Simulation summary

crystal & space group & system & method & remark & result \\
\hline
MgRh$_{4}$Sr & #216 & neutral vacant Sr site (Va$_{Sr}$), 24-atom supercell, referenced to the pure elements & PBEsol & - & defect formation energy 2.9 eV \\
Ca$_{2}$P$_{4}$SnZr & #10 & - & PBEsol & - & volume 21 Å³ per atom \\
(100) Bi$_{2}$In$_{3}$Sr$_{2}$ surface & #12 & 5.6 Å thick & LDA & doubtful & work function 3.3 eV \\
Hf$_{3}$N$_{7}$TiZr$_{3}$ & #107 & - & PBEsol & - & energy of formation -1.9 eV per atom \\
(100) CGe$_{4}$Sn surface & #119 & H-terminated 7.6 Å slab & HSE06 & doubtful & calculated band gap 0.2 eV \\
half-Heusler TiPtGe & F-43m & Ru substituting for Ti, 1 in 8 & LDA & doubtful: the moment doesn't fit the electron count, so bands are partly filled on this k-mesh & net spin moment of the cell 2.522 μB; largest spin moment on one atom 1.109 μB \\
S$_{4}$Se$_{3}$TeZn$_{8}$ & #25 & - & HSE06 & - & lattice constant a 3.974 Å; lattice constant b 15.91 Å; lattice constant c 5.610 Å \\
Ir$_{9}$NiTi$_{2}$ & #123 & neutral H interstitial defect (H$_{i}$), 48-atom supercell, referenced to the pure elements & PBEsol & - & defect formation energy 0.1 eV \\
(010) FrO$_{4}$Rb surface & #12 & 6.4 Å thick & r2SCAN+D3(BJ)-ATM & - & density of states within about 0.2 eV of the Fermi level 2.155 states/eV per atom \\
post-perovskite MgGeO3 & Cmcm & Ir substituting for Mg, 1 in 6 & DD-r2SCANH & - & calculated gap between filled and empty levels 2.642 eV; net spin moment of the cell 1 μB; largest spin moment on one atom 0.778 μB \\
(010) Pd$_{5}$V surface & #65 & 22.8 Å thick & r2SCAN+rVV10 & - & net moment 0.2 μB per atom \\
CTe$_{2}$Y$_{4}$ & #12 & - & PET-OMAD-S (machine-learned potential) & - & bulk modulus 67 GPa \\